Simulation summary

r²SCAN predicts that RhPt12Zn3 (space group P4/mmm) has a calculated band gap of 0.00 eV.

HSE06 gives HgCuTl2Cl6 (space group #12) a calculated band gap of 2.42 eV.